S substituting for Al at the coincidence interface of NiAl(110) with bcc Ta(110) (one solute atom per 0.70 nm², matched at 2:3 surface cells, rotated by 0°, Ta strained by 0.1% and 0.1%) was studied in DFT-PBEsol (remark: the same calculation in r2SCAN missed its lab check; an idealized interface, with no sites tried inside the Ta; the conductor would break within itself first), where its Rice-Wang change in work of separation per solute atom, solute on the NiAl fracture surface (negative if embrittling) equals -0.11 eV. the reaction CpH* → (Cp)* + H* on Si-terminated Mo3Si(110) was studied in harmonic transition-state theory on optB88-vdW//rev-vdW-DF2 (remark: the same calculation in rev-vdW-DF2 missed its lab check on barriers), where its log10 of the forward rate constant in s⁻¹ at 200 °C equals 7.2, its log10 of the forward rate constant in s⁻¹ at 300 °C equals 8.4, its log10 of the forward rate constant in s⁻¹ at 400 °C equals 9.2, its log10 of the backward rate constant in site⁻¹ s⁻¹ at 300 °C and unit coverages equals 9.8 and its log10 of the reactive sticking coefficient at 300 °C equals -0.1. Within r²SCAN+rVV10, anatase-type TiO2 with Zr occupying 1 of the Ti sites in 8 formula units ((101) film at -2% biaxial strain, space group Cm, the ideal anatase cell's axes) (remark: not checked against measurements; includes local shifts around the defects) is found to have an average a-axis polar displacement of titanium atoms of 0.022 Å, a mean Ti polar displacement along the b axis of 0.000 Å and a c component of the average Ti polar displacement of 0.002 Å. rock salt Al0.75Sc0.25N with compensating vacancies on 4.17% of the cation sites and compensating vacancies on 4.17% of the N sites (stress-free, one quasi-random Al34Sc12N46 cell) was studied in HSE06 on r²SCAN+rVV10 geometries (remark: not checked against measurements), where its valence-band-edge shift from the wurtzite phase, referenced to the anions equals 0.09 eV and its conduction-band offset relative to the wurtzite phase, aligned at the anions equals 0.01 eV. Within PBE0-D3(BJ) on r²SCAN+rVV10 geometries, the reaction Si-N + H2O → Si-OH + H-N of one molecule with one Si-N bond in hydrogenated amorphous SiCN with 39 atomic percent hydrogen (simulated as Si36N22C28H54) (at one 1.72 Å bond picked as typical, with the attacked Si bonded to 3 N and 1 C, and the leaving N to 1 H and 2 Si at angles of 118° and 128° to the bond) (remark: the same calculation in r2SCAN+rVV10 missed its lab check on reaction energies; the glass is a bond-switching model) is found to have a product-state energy with the free molecule plus empty glass as the zero of energy (negative = more stable) of 0.55 eV. Within ωB97X-D3(BJ), gaseous SiF3(O2CH) (name: trifluoro(formato)silane) is found to have a Si–F interatomic distance (central atom to ligand) of 1.569 Å, a minimum center–ligand bond length r(Si–O) of 1.646 Å, a longest Si(center)–O(ligand) distance of 2.892 Å, a smallest F–Si–F bond angle of 109 °, a maximum F-Si-F angle of 110 ° and a min ∠F-Si-O of 84 °. adsorbed Si2H6 + adsorbed F → adsorbed SiH3SiH2 + adsorbed HF on Si-terminated C54-TiSi2(111) was studied in rev-vdW-DF2 (remark: not checked against measurements), where its energy of reaction with all species adsorbed separately equals 0.86 eV. Within r²SCAN+rVV10, (Ca, Hf)-codoped w-GaN with Ca on 16.7% and Hf on 16.7% of cation sites ((0001) film at +2% biaxial strain, one quasi-random Ga32Ca8Hf8N48 cell, single domain) (remark: not checked against measurements) is found to have a stiffness tensor element c11 of 231 GPa, a stiffness tensor element c12 of 112 GPa, a stiffness tensor element c13 of 103 GPa, a stiffness tensor element c33 of 190 GPa and a stiffness tensor element c44 of 75 GPa.